DFT results

With r²SCAN-D4//ωB97X-D3(BJ), we obtain for the gas-phase ligand exchange Ta((CH3)3CN)(N(CH3)2)3 + BH3 → TaH((CH3)3CN)(N(CH3)2)2 + BH2N(CH3)2 (remark: not checked against measurements) a transition-state enthalpy at 298 K (relative to the separated reactants, singlet path, step 2 of 2) of -84.4 kJ/mol.